Computed values

Q: What does harmonic transition-state theory on RPBE//rev-vdW-DF2 give for boron-assisted abstraction MoCl5* + B* → MoCl4* + BCl* on Mo(321) precovered with 16.2 B per nm² (slab area 1.11 × 10⁻¹⁴ cm² per cell) (remark: it may split as it lands; the search may have missed a lower arrangement of the layer; may be too fast, as any rise to the separated fragments isn't counted)?
A: The log10 of the forward rate constant in s⁻¹ (200 °C, per site at unit coverages) is 7.3, the log10 of the forward rate constant in s⁻¹ (300 °C, per site at unit coverages) is 8.4 and the log10 of the forward rate constant in s⁻¹ (400 °C, per site at unit coverages) is 9.1.

Task: estimate the harmonic transition-state theory on r2SCAN+rVV10//rev-vdW-DF2 result for Cl elimination, SiCl3N(C(CH3)(NCH3))(CH3)* → SiCl2N(C(CH3)(NCH3))(CH3)* + Cl*, on Ni/Si-terminated NiSi(010) (b < a < c axis convention) (remark: the same calculation in rev-vdW-DF2 missed its lab check on barriers; a lower, chelated state may have been missed; the saddle is mainly another motion than the bond's breaking).
Answer: log10 of the forward rate constant in s⁻¹ (200 °C) 5.7, log10 of the forward rate constant in s⁻¹ (300 °C) 6.9 and log10 of the forward rate constant in s⁻¹ (400 °C) 7.8